Mg2SnGeP4 (I-4) (carriers: electrons) was studied in HSE06 with spin-orbit coupling where it matters, over all directions, where its conduction-band effective mass equals 0.43 m_e.